{"compound": "W(110) (clean surface)", "system": "surface W atom (bonded to 10 W, and to B of the adsorbate; level with the adsorbate-free surface's top heavy atom; one of 3 alike) beside reacted BCl3 (split into BCl (on W) and 2 × Cl (on W)), θ = 0.88 nm⁻²", "method": "r2SCAN+rVV10", "remark": "other products may be lower", "shortest bond length W-W [Å]": 2.67, "longest bond length W-W [Å]": 3.29, "bond length W-B (to the adsorbate) [Å]": 2.20}